DFT results

When Cs<sub>2</sub>Am<sub>3</sub>O<sub>6</sub> [C2/m, no. 12] is calculated with r2SCAN, the average volume per atom is 21.1 Å^3/atom.
We ran r2SCAN on Ta<sub>4</sub>FeAl [P4/mcc, no. 124] (remark: metallic, and in good metals electrons carry most of the heat) and found that its B/G is 1.83, its longitudinal wave speed c<sub>L</sub> is 4.98 km s⁻¹, its S-wave velocity V<sub>S</sub> is 2.80 km s⁻¹, its average speed of sound is 3.12 km s⁻¹, its T<sub>D</sub> is 364 K and its minimum lattice thermal conductivity is 0.91 W/(m·K).